At the AM05+SOC level, PbSnPBi in #160 shows a DOS near E$_{F}$ (about ±0.2 eV) of 0.466 states/eV per atom and an average Fermi velocity of 6.032 10⁵ m/s.
At the PBE level, PdNiSi$_{2}$ in #26 (-3% (100) biaxial strain, out-of-plane dimension fixed) shows a DOS near E$_{F}$ (about ±0.2 eV) of 0.232 states/eV per atom, a strain energy E$_{s}$ of 29.48 meV atom⁻¹ and a direction-averaged in-plane stress σ$_{ip}$ (positive for tension) of -12.25 GPa.
According to LDA, CaLaNi$_{2}$S$_{6}$ in #225 has a DOS near E$_{F}$ (about ±0.2 eV) of 0.650 states/eV per atom.
According to PBE, Ni3In2S2 in R-3m (+3% uniaxial strain along [0001]) has a DOS near E$_{F}$ (about ±0.2 eV) of 0.518 states/eV per atom, a strain energy E$_{s}$ of 4.366 meV atom⁻¹ and a uniaxial tensile stress (negative in compression) of 2.766 GPa.
According to PBEsol, an atomically thin sheet of NbMoSe$_{4}$ (in-plane strain: -0.8%, biaxial) has a DOS near E$_{F}$ (about ±0.2 eV) of 0.702 states/eV per atom, a strain energy E$_{s}$ of 1.753 meV atom⁻¹ and an avg. in-plane σ$_{2D}$ (tension > 0) of -0.952 N/m.
According to PBE+rVV10L, 1T-TiSe2 in P-3m1 has a DOS near E$_{F}$ (about ±0.2 eV) of 0.310 states/eV per atom and an average Fermi velocity of 3.838 10⁵ m/s.
At the PBEsol level, LaMnPS in P4/nmm (at 4 GPa) shows a DOS near E$_{F}$ (about ±0.2 eV) of 0.497 states/eV per atom, a spin polarization P close to the Fermi level of -2.06 % and a maximum local spin moment of 1.603 μ_B.
At the SCAN level, Ta$_{2}$NbWC$_{4}$ in #187 (-2% equibiaxial strain in (0001)) shows a DOS near E$_{F}$ (about ±0.2 eV) of 0.600 states/eV per atom.